We ran r2SCAN meta-GGA on BaZr(BO3)2 [P-31c] and found that its net magnetic moment is 0.00 μB per atom.
We ran HSEsol on CsZn4P3 [P4/mmm] and found that its net magnetic moment is 0.00 μB per atom.